Computed values

compound; symmetry; system; theory; remark; surface energy σ [J m-2]
NbNaK2O4; I-4, no. 82; (100) slab, 11.4 Å slab; r²SCAN; doubtful: it includes the strain energy of another functional's geometry; 0.4